At the r2SCAN meta-GGA level, silicon (Si) (space group P63/mmc, #194) (hexagonal-diamond structure, in tension along [2-1-10], other stresses relaxed) shows a volume strain εV in tension at ε = 1% of 0.6 %, a volume strain εV in tension at ε = 2.5% of 1.6 %, a volume strain εV in tension at ε = 5% of 3.1 %, a volume strain εV in tension at ε = 7.5% of 4.6 %, a volume strain εV in tension at ε = 10% of 5.8 % and a volume strain εV in tension at ε = 12.5% of 6.7 %.
According to r2SCAN meta-GGA, CdSe (space group F-43m) (in tension along [100], other stresses relaxed) has a volume strain εV in tension at ε = 1% of 0.2 %, a volume strain εV in tension at ε = 2.5% of 0.4 %, a volume strain εV in tension at ε = 5% of 0.7 %, a volume strain εV in tension at ε = 7.5% of 1.1 %, a volume strain εV in tension at ε = 10% of 1.4 % and a volume strain εV in tension at ε = 12.5% of 1.8 %.
At the r2SCAN meta-GGA level, titanium dioxide (TiO2) (space group I41/amd, #141) (anatase structure, in tension along [110], other stresses relaxed) (remark: past the first instability in r2SCAN) shows a volume strain εV in tension at ε = 7.5% of 1.5 %, a volume strain εV in tension at ε = 10% of 2.1 %, a volume strain εV in tension at ε = 12.5% of 2.8 %, a volume strain εV in tension at ε = 15% of 3.6 %, a volume strain εV in tension at ε = 17.5% of 4.4 % and a volume strain εV in tension at ε = 20% of 5.4 %.
At the r2SCAN meta-GGA level, CeO2 (space group Fm-3m) (fluorite-type structure, in tension along [100], other stresses relaxed) (remark: run without spin, though a magnetic state lies lower at the highest stress; past the first instability in r2SCAN) shows a volume strain εV in tension at ε = 7.5% of 4.3 %, a volume strain εV in tension at ε = 10% of 5.8 %, a volume strain εV in tension at ε = 12.5% of 7.5 %, a volume strain εV in tension at ε = 15% of 9.1 %, a volume strain εV in tension at ε = 17.5% of 10.9 % and a volume strain εV in tension at ε = 20% of 12.8 %.
According to r2SCAN meta-GGA, magnesium fluoride (MgF2) (space group P42/mnm, #136) (rutile-type structure, in tension along [100], other stresses relaxed) has a volume strain εV in tension at ε = 15% of 4.0 %, a volume strain εV in tension at ε = 17.5% of 4.9 %, a volume strain εV in tension at ε = 20% of 5.9 %, a volume strain εV in tension at ε = 22.5% of 6.9 %, a volume strain εV in tension at ε = 25% of 8.0 % and a volume strain εV in tension at ε = 27.5% of 9.2 %.
According to r2SCAN meta-GGA, indium phosphide (InP) (space group P63mc, #186) (wurtzite structure, in shear on (10-10) along [-12-10], other stresses relaxed) has a shear-induced dilatation at 21% shear strain of -1.6 %, a shear-induced dilatation at 24.5% shear strain of -2.3 %, a shear-induced dilatation at 28% shear strain of -3.2 %, a shear-induced dilatation at 31.5% shear strain of -4.2 % and a shear-induced dilatation at 35% shear strain of -5.5 %.
According to r2SCAN meta-GGA, rhodium (Rh) (space group Fm-3m, #225) (in shear on (001) along [110], other stresses relaxed) (remark: past the first instability in r2SCAN) has a shear-induced dilatation at 14% shear strain of 1.9 %, a shear-induced dilatation at 17.5% shear strain of 2.8 %, a shear-induced dilatation at 18.6% shear strain of 3.0 %, a shear-induced dilatation at 21% shear strain of 3.7 % and a shear-induced dilatation at 24.5% shear strain of 4.6 %.
At the r2SCAN meta-GGA level, MoSi2 (space group P6222) (C40 structure, in shear on (0001) along [-12-10], other stresses relaxed) (remark: treated as a metal, though r2SCAN gives it a small gap) shows a shear-induced dilatation at 19.8% shear strain of 1.5 %, a shear-induced dilatation at 20.6% shear strain of 1.6 %, a shear-induced dilatation at 21% shear strain of 1.6 %, a shear-induced dilatation at 21.4% shear strain of 1.7 %, a shear-induced dilatation at 21.9% shear strain of 1.8 % and a shear-induced dilatation at 22.8% shear strain of 2.1 %.
According to r2SCAN meta-GGA, GaP (space group P63mc) (wurtzite structure, in tension along [0001], other stresses relaxed) has a volume strain εV in tension at ε = 15% of 12.5 %, a volume strain εV in tension at ε = 16.2% of 13.7 % and a volume strain εV in tension at ε = 17.5% of 15.0 %.
According to r2SCAN meta-GGA, niobium nitride (NbN) (space group Fm-3m, #225) (in compression along [100], other stresses relaxed) (remark: in r2SCAN the structure is unstable, or nearly so, even before it's strained) has a (V − V0)/V0 at 0.8% strain in compression of -0.5 %, a (V − V0)/V0 at 2% strain in compression of -1.3 %, a (V − V0)/V0 at 4% strain in compression of -2.4 %, a (V − V0)/V0 at 6% strain in compression of -3.7 %, a (V − V0)/V0 at 8% strain in compression of -4.7 % and a (V − V0)/V0 at 10% strain in compression of -5.7 %.
At the r2SCAN meta-GGA level, SiC (space group P63mc) (wurtzite structure, in shear on (0001) along [2-1-10], other stresses relaxed) shows a shear-induced dilatation at 1.4% shear strain of 0.0 %, a shear-induced dilatation at 3.5% shear strain of 0.0 %, a shear-induced dilatation at 7% shear strain of 0.0 %, a shear-induced dilatation at 10.5% shear strain of -0.1 %, a shear-induced dilatation at 14% shear strain of -0.2 % and a shear-induced dilatation at 17.5% shear strain of -0.4 %.
According to r2SCAN meta-GGA, ordered Cr-for-Ru substitution (1 per 16 Ru sites) in ruthenium (Ru) (space group P63/mmc, #194) (neutral Ru15Cr cell of symmetry P-6m2, in tension along [0001], other stresses relaxed) has a volume strain εV in tension at ε = 15% of 9.5 %.